Simulation summary

crystal & symmetry & case & functional & remark & result \\
\hline
Ca2Ni3AlSi4 & P-4m2 & Hg substituting for Al, 1 in 4 & HSE & doubtful: it includes the strain energy of another functional's geometry & ΔE_sub 1.20 eV \\
Ca-Ga-Al compound CaGa2Al2 & P4/nmm & (100) slab, 4.3 Å film & WC & - & calculated E_gap 0.00 eV \\
Zr-Ti-Fe compound ZrTi2Fe3 & P4/mmm & - & SevenNet-l3i5 (machine-learned potential) & - & elastic modulus C44 32.57 GPa; isotropic Poisson ratio (VRH) 0.371; longitudinal sound speed in the polycrystalline material 5.639 km/s; shear sound speed (polycrystalline) 2.554 km/s; elastic Debye temperature θ_D 356.5 K \\
rubidium manganese mercury chloride Rb2MnHgCl6 & R-3 & (10-10) slab, 8.4 Å film & HSE & not the ground state & average nearest-neighbor distance 2.575 Å; height difference between the highest and lowest nuclei in the film 7.759 Å; minimum interatomic distance 2.306 Å \\
Sc2Ni3Sn2 & R3m & neutral Ni vacancy (11-fold site), 28-atom cell, from the pure elements & LDA & doubtful: it includes the strain energy of another functional's geometry & defect formation enthalpy ΔH_f 0.77 eV \\
V6GeSb & Pm-3 & Zn_{Ge} center, 1 in 4 & LDA & doubtful: it includes the strain energy of another functional's geometry & ΔE_sub 2.08 eV \\
Na2TlPO4 & I-42m & (100) surface, 14.1 Å film & r²SCAN & - & calculated minimum direct band gap 2.739 eV \\
ZrSn2S2Se4 & Cm & - & HSE06+D3 & - & cell volume per atom 25.7 A^3/atom \\
Ta-Ru-Au compound TaRuAu & I4mm & - & HSE & - & calculated minimum direct band gap 0.806 eV; reciprocal of the direction-averaged inverse hole effective mass 0.191 mₑ \\
Au-In compound AuIn2 & Fm-3m & Ga_{In} center, 1 in 16 & GGA-PBEsol & doubtful & DOS within ~0.4 eV of E_F 0.313 states/eV per atom \\
D019 Mg3Y & P63/mmc & Al_{Mg} center, 1 in 18 & AM05 & doubtful: it includes the strain energy of another functional's geometry & ΔE_sub -0.44 eV \\
Mn-Fe-Pt-Ni compound Mn4FePtNi4 & P4mm & (110) slab, 6.1 Å film & HSE & - & calculated E_gap 0.00 eV \\